| Crystal | Method | Remark | Result |
|---|---|---|---|
| amorphous Al38Hf32Sc16Ta14 oxide | r²SCAN+rVV10 | a learned potential made the glass | volumetric mass density 6.45 g/cm^3 |
| amorphous Si40Se52Te8 | r²SCAN+rVV10 | a learned potential made the glass; this method failed its lab check; its conductivities tend to be low | Allen–Feldman thermal conductivity κAF at 300 K 0.167 W/(m K); thermal diffusivity coefficient at 300 K 0.142 mm²/s |
| a-Sn17.4Zn11.1Zr8.5O63 | r²SCAN+rVV10 | a learned potential made the glass | dielectric constant (electronic part) 4.32; static permittivity εs 16.1 |
| amorphous In73Ga18Zn9 oxide | r2SCAN | a learned potential made the glass | ε(0) 14.254 |